{"formula": "NaGaAs", "sg": "C2/m", "xc": "WC", "cell volume per atom [Å³/atom]": 23.4}
{"formula": "BaAs2P", "sg": "C2/m, no. 12", "xc": "LDA", "cell volume per atom [Å³/atom]": 25.3}
{"formula": "AgCs3Te", "sg": "P6_3/m, no. 176", "xc": "PBEsol", "cell volume per atom [Å³/atom]": 46.3}
{"formula": "GaIn3N3Sb", "sg": "Pm, no. 6", "xc": "r2SCAN+SOC", "cell volume per atom [Å³/atom]": 19.2}